compound	space group	case	theory	remark	result
Mg2SnSiN4	I-4	-1% biaxial strain in the (001) plane	PBEsol	-	hole mass (harmonic mean over directions) 1.116 m_e; energy relative to the unstrained cell 1.197 meV/atom; mean in-plane stress, positive in tension -1.528 GPa
HfO8Si2Sn	Cm	-	PBEsol	-	hole mass (harmonic mean over directions) 1.891 m_e; energy relative to the Pm order with 22% unlike pairs -1.798 meV/atom
C2K2Pd	P-3m1	-0.75% biaxial strain in the (10-10) plane	WC	doubtful	hole mass (harmonic mean over directions) 0.706 m_e
ordered Ga0.5Al0.5N	P3m1	-1% uniaxial strain along [1-100]	GLLB-SC	-	hole mass (harmonic mean over directions) 0.687 m_e
KLaO6Sn2	P4/mmm	-	PBEsol+SOC	doubtful	hole mass (harmonic mean over directions) 1.890 m_e
Ba3O9SnTi2	P4/mmm	+2.4% biaxial strain in the (100) plane, other dimensions held	PBE	doubtful	hole mass (harmonic mean over directions) 1.333 m_e
CrLiNaO4	Cmcm	+6.75% shear strain between [001] and [100]	PBEsol	-	hole mass (harmonic mean over directions) 2.930 m_e; energy relative to the unstrained cell 4.953 meV/atom; shear stress 1.878 GPa
ordered Sc0.4In0.4Al0.2N	Imm2	-	LDA	doubtful	hole mass (harmonic mean over directions) 0.752 m_e